Simulation summary

- CaIn₂UTe₄ (space group P2/m, #10): r2SCAN+rVV10 density of states at the Fermi level with spin-orbit coupling 0.34 per eV per atom